Simulation summary

1. rutile TiO2 with 2 Al for Ti and 1 O vacancy in 16 formula units, lowest arrangement found, (110) film at -1% biaxial strain, space group Fmm2, the ideal rutile cell's axes a ≤ b, single domain at 0 K and fixed strain: DFT (PBEsol) (remark: the same calculation in r2SCAN+rVV10 missed its lab check; the rutile cell can't hold a distortion that may lower it; functionals disagree on how polar it is; for one orientation of the dopants; seems to include a switch that may be irreversible; the cell is polar, so this may be a frozen ferroelectric's response; r2SCAN+rVV10 missed a lab check of how strain shifts anatase's soft mode; undoped rutile TiO2 comes out much too soft) change in out-of-plane polarization from 0 to 1 MV/cm, for the softer sign of the field 23.64 μC/cm², out-of-plane energy storage density at 1 MV/cm (softer polarity) 7.60 J/cm³
2. perovskite-type SrTiO3 in which lanthanum replaces 1 of the strontium atoms and aluminum replaces 1 of the titanium atoms in 4 formula units, lowest-energy configuration found, (110) film under 0% biaxial strain, space group P1, pseudocubic axes with a ≤ b, single domain, constant strain, 0 K: DFT (PBEsol) (remark: the same calculation in r2SCAN+rVV10 missed its lab check; for one orientation of the dopants; seems to include a switch that may be irreversible; the cell is polar, so this may be a frozen ferroelectric's response; r2SCAN+rVV10 missed a lab check of how strain shifts anatase's soft mode; omits the quantum motion that keeps real SrTiO3 non-polar) change in out-of-plane polarization from 0 to 1 MV/cm, for the softer sign of the field 17.79 μC/cm², out-of-plane energy storage density at 1 MV/cm (softer polarity) 5.02 J/cm³
3. rutile TiO2 supercell (8 formula units) containing 1 oxygen vacancy and 2 Al substituting for Ti, lowest arrangement found, (101) film at 0% biaxial strain, space group Cm, the ideal rutile cell's axes, single domain at 0 K and fixed strain: r2SCAN+rVV10 with PBEsol's Born charges and ε∞ (remark: this method missed its lab check; r2SCAN+rVV10 missed a lab check of how strain shifts anatase's soft mode; undoped rutile TiO2 comes out much too soft) change in out-of-plane polarization from 0 to 1 MV/cm, for the softer sign of the field 5.16 μC/cm², out-of-plane energy storage density at 1 MV/cm (softer polarity) 2.56 J/cm³
4. perovskite SrTiO3 with 4 Sr replaced by Ca in a supercell of 8 formula units, one quasi-random cell, (110) film at +2% biaxial strain, space group P1, pseudocubic axes a ≤ b, single domain at 0 K and fixed strain: DFT (PBEsol) (remark: the same calculation in r2SCAN+rVV10 missed its lab check; the perovskite cell's tilts and polarity may come from its cation order; for one orientation of the dopants; the field probably drives it into or near another form; the cell is polar, so this may be a frozen ferroelectric's response; r2SCAN+rVV10 missed a lab check of how strain shifts anatase's soft mode; omits the quantum motion that keeps real SrTiO3 non-polar) change in out-of-plane polarization from 0 to 1 MV/cm, for the softer sign of the field 12.57 μC/cm², out-of-plane energy storage density at 1 MV/cm (softer polarity) 7.42 J/cm³
5. TiO2 in the anatase structure with Ti-site substitution of 1 Si per 8 f.u., (101) film at +2% biaxial strain, space group Cm, the ideal anatase cell's axes, single domain at 0 K and fixed strain: r2SCAN+rVV10 with PBEsol's Born charges and ε∞ (remark: this method missed its lab check; r2SCAN+rVV10 missed a lab check of how strain shifts anatase's soft mode) change in out-of-plane polarization from 0 to 1 MV/cm, for the softer sign of the field 3.04 μC/cm², out-of-plane energy storage density at 1 MV/cm (softer polarity) 1.51 J/cm³